Computed values

ωB97M-V//ωB97X-D3(BJ) run on gaseous Ni(PMe3), name: (trimethylphosphine)nickel (remark: a ground state's spin is unsure) finished: contribution of nickel 3d atomic orbitals to the molecular orbital that loses an electron on vertical ionization = 98 %, RMS radius of the vertically ionized orbital = 0.8 angstrom
ωB97M-V//ωB97X-D3(BJ) run on gaseous Ni(PF3)3, name: tris(trifluorophosphine)nickel finished: contribution of nickel 3d atomic orbitals to the molecular orbital that loses an electron on vertical ionization = 91 %, contribution of nickel 4s atomic orbitals to the molecular orbital that loses an electron on vertical ionization = 6 %, RMS radius of the vertically ionized orbital = 0.8 angstrom
ωB97M-V//ωB97X-D3(BJ) run on gaseous Ni(OH)2, name: dihydroxonickel finished: contribution of nickel 3d atomic orbitals to the molecular orbital that loses an electron on vertical ionization = 83 %, contribution of nickel 4s atomic orbitals to the molecular orbital that loses an electron on vertical ionization = 12 %, RMS radius of the vertically ionized orbital = 0.9 angstrom
ωB97M-V//ωB97X-D3(BJ) run on gaseous NiF(OH), name: fluoro(hydroxo)nickel finished: contribution of nickel 3d atomic orbitals to the molecular orbital that loses an electron on vertical ionization = 75 %, contribution of nickel 4s atomic orbitals to the molecular orbital that loses an electron on vertical ionization = 15 %, contribution of fluorine 2p atomic orbitals to the molecular orbital that loses an electron on vertical ionization = 7 %, RMS radius of the vertically ionized orbital = 1.0 angstrom